Calculations on the reaction NiCp(NO)(g) + 1/2 (CH3)3CNH2(g) → Ni(s) + 9/4 C2H4(g) + 3/2 HCN(g) + CO(g) with ωB97M-V with measured sublimation enthalpies (remark: this method missed its lab check) yield a Δ_rH(298 K) of 0.02 eV. With r²SCAN, we obtain for an O atom (bonded to 2 In, 1 Ga and 1 Zn; 2.64 Å from the defect) at interstitial H (charge +1; as a hydroxyl; nearest metals In at 2.7 Å, Zn at 2.9 Å, In at 3.0 Å, Zn at 3.0 Å and In at 3.0 Å) in amorphous mixed oxide of indium, gallium and zinc in the atomic proportions 2:2:1 (remark: such values missed their lab check; a learned potential made the glass; includes a lasting rearrangement of the glass; the sign means little, as η is near 1) an oxygen-17 quadrupolar coupling C_Q of 2.00 MHz and a η_Q of 0.90. Calculations on an osmium atom occupying a titanium lattice site in tetragonal TiSrO3 (I4/mcm) (charge +2, spin 1, about C1 symmetry, nucleus: O with 1 Os at 1.88 Å, 1 Ti at 2.12 Å and 2 Sr at 2.71 to 2.79 Å, 1.88 Å from the atom with the most spin, mean of 2 alike) with r2SCAN on HSE06 geometries (remark: some of the distortion may be the host's own; in a test radical the isotropic part was over 25% off the all-electron value) yield a ¹⁷O Fermi contact term of -5.25 MHz and an electron–nuclear dipolar coupling constant T for ¹⁷O (A∥ = A_iso + 2T) of -8.21 MHz. With HSE, we obtain for a selenium atom occupying an arsenic lattice site complexed with a vacancy on the gallium sublattice in GaAs (charge 0, spin 1, about Cs symmetry, nucleus: Ga with 4 As at 2.46 to 2.48 Å, 4.52 Å from the atom with the most spin, mean of 2 alike) (remark: the ground state is unsure; the isotropic part lacks core polarization) a Fermi contact term for ⁶⁹Ga of 17.6 MHz and a b(⁶⁹Ga) (axial hf term, A∥ = a + 2b) of 4.76 MHz. With LAK on r2SCAN geometries, we obtain for an O atom (bonded to 2 Ga and 1 Zn; 2.65 Å from the defect) at an O vacancy (charge 0; the missing O was bonded to 2 Ga and 1 Zn; nearest metals Ga at 1.5 Å, Ga at 1.6 Å, Zn at 2.7 Å, Ga at 3.0 Å and Ga at 3.5 Å) in amorphous mixed oxide of indium, gallium and zinc in the atomic proportions 1:4:1 (remark: such values missed their lab check; a learned potential made the glass) an oxygen-17 quadrupolar coupling C_Q of 5.28 MHz. With r2SCAN+rVV10, we obtain for the etch step (*O)SiF3 + HF(g) + HF(g) → *OH + HF(g) + SiF4(g) (HF breaking the last Si-O back bond, with a second HF as the proton's relay; once the site has reacted with 2 HF) on α-cristobalite SiO2(101) with 4.9 NH2 per nm² (1.63 nm² cell) (remark: this method missed its lab check on barriers; a higher saddle may lie on the way; a lower path may exist; a proton is already shared or passed in the adsorbed state; other bonds change too; the surface is metastable, as it has a lower form) a forward barrier from the adsorbed state of 1.82 eV. With r2SCAN-D4//ωB97X-D3(BJ), we obtain for gas-phase ligand exchange between Ti(CH3)3F and Al(CH3)3 to form Ti(CH3)4 and Al(CH3)2F (remark: not checked against measurements) an enthalpy of reaction at 298 K of 33.1 kJ/mol. Calculations on AlEt3 adsorbed on fluorinated rutile TiO2(110), with 5.2 terminal F and 5.2 bridging F per nm² (coverage 0.87 per nm², reacted: split into AlC2H5 (on F and O) and C4H10 (unbound), 2 Al-C bonds opened and 1 C-C bond formed) with HSE06-D3//r2SCAN+rVV10 (remark: not checked against measurements; depends on the slab's thickness; counts from the monomer, though the vapour can be largely dimers; the surface is metastable, as it has a lower form; other products may be lower) yield a reactive adsorption energy relative to the gas-phase molecule (negative = exothermic) of -4.93 eV. With PBEsol on rescaled r2SCAN geometries, we obtain for a free-standing 1.88 nm thick (110) film of PtAl2 (Fm-3m) (9 atomic layers, 300 K, current along [1-10]) (remark: not checked against measurements) a ballistic conductance per width G/W at -0.2 eV relative to the Fermi level of 16.7 G₀/nm, a ballistic conductance per width G/W at -0.1 eV relative to the Fermi level of 16.4 G₀/nm, a ballistic conductance per width G/W at +0.1 eV relative to the Fermi level of 16.1 G₀/nm and a ballistic conductance per width G/W at +0.2 eV relative to the Fermi level of 17.3 G₀/nm. Calculations on H in place of one Ir atom 0.7 Å below the stepped Ir(211) surface (H sits at the side of the vacancy, whose formation is included) with r2SCAN+rVV10 on rescaled rev-vdW-DF2 geometries (remark: the same calculation in rev-vdW-DF2 missed its lab check on pure metals; metastable, as the impurity lies lower away from the site) yield a substitutional energy of H in place of Ir (H from ½ H2 gas, Ir to bulk Ir) of 0.82 eV and a solute segregation energy (zero at the corresponding site 4.6 Å deep, negative where this site is more stable) of -1.12 eV. Calculations on gadolinium-doped ZrO2 in the polar Pca2_1 phase, Gd on 12.5% of cation sites with compensating V_O on 3.12% of O sites (epitaxial constraint: polar phase (111), biaxial strain +2%, orientation of lowest energy for this phase, 1 SQS, Zr28Gd4O62) with HSE06 on r2SCAN+rVV10 geometries (remark: not checked against measurements; the polar phase is strongly distorted; a more distorted form of the stress-free polar phase is lower; the best-oriented polar phase is strongly distorted) yield a ΔE relative to the polar Pca2_1 film of 0.0 meV per formula unit. Calculations on the etch step (*Si)(*SiH)SiBr2 + HBr(g) → (*SiH)SiBr3 + *SiH (HBr breaking the Si-Si back bond; once the site has reacted with 1 HBr) on Si(110) with a single hydrogen atom chemisorbed on each first-layer silicon atom (1.25 nm² supercell) with transition-state theory on r2SCAN+rVV10 (remark: this method missed its lab check on barriers; a lower path may exist) yield a log10(r/s⁻¹) for barrier crossing per vacant site from the gas at 1 Torr and 25 °C of -24.2, a log10(r/s⁻¹) for barrier crossing per vacant site from the gas at 1 Torr and 250 °C of -12.8, a log10(r/s⁻¹) for barrier crossing per vacant site from the gas at 1 Torr and 600 °C of -6.6, a log10 of the elementary-step rate constant in s⁻¹ from the adsorbed state at T = 25 °C of -18.8, a log10 of the elementary-step rate constant in s⁻¹ from the adsorbed state at T = 250 °C of -5.7 and a log10 of the elementary-step rate constant in s⁻¹ from the adsorbed state at T = 600 °C of 1.2. With r2SCAN with semicore states, we obtain for a Zn atom (bonded to 5 O at 2.03 to 2.24 Å) in amorphous mixed oxide of indium, gallium and zinc in the atomic proportions 1:3:6 (quenched structure 7, no defects) (remark: such values missed their lab check; a learned potential made the glass) a nuclear quadrupole coupling constant C_Q of ⁶⁷Zn of 18.4 MHz. Calculations on a fluorine atom occupying an oxygen lattice site complexed with a lanthanum atom occupying a hafnium lattice site in m-HfO2 (charge +1, spin 1/2, on the O site with 3 Hf at a mean 2.08 Å, about C1 symmetry, nucleus: La with 6 O at 2.28 to 2.43 Å and 1 F at 2.32 Å, part of the defect, 2.35 Å from the atom with the most spin) with HSE (remark: the isotropic part lacks core polarization) yield a ¹³⁹La isotropic hyperfine coupling constant of 122 MHz and an axial component T of the ¹³⁹La A-tensor (A∥ = a_iso + 2T) of 40.6 MHz. Calculations on a mercury atom occupying a silicon lattice site in 4H-SiC (4H polytype, charge +1, spin 3/2, on the hexagonal site of Si, about C3v symmetry, nucleus: C with 4 Si at 1.88 to 1.89 Å, 2.88 Å from the atom with the most spin, mean of 6 alike) with HSE yield a carbon-13 contact hyperfine coupling of 3.77 MHz, a dipolar part of the ¹³C hyperfine interaction, (A∥ − A_iso)/2 of 1.57 MHz, an integrated spin magnetization in the atom's Voronoi volume of 0.042 electrons, a l = 0 projected spin population in the atom's PAW sphere of 0.002 electrons and a p contribution to the site's PAW-sphere spin magnetisation of 0.024 electrons. Calculations on gaseous InH2F (name: fluorodihydridoindium) with binary-encounter-Bethe (BEB) theory on G0W0 levels//ωB97X-D3(BJ) (remark: not checked against measurements) yield an electron-impact TICS at 12 eV of 0.0428 Å², an electron-impact TICS at 15 eV of 0.570 Å², an electron-impact TICS at 20 eV of 1.76 Å², an electron-impact TICS at 30 eV of 3.50 Å², an electron-impact TICS at 50 eV of 5.34 Å² and an electron-impact TICS at 70 eV of 5.97 Å².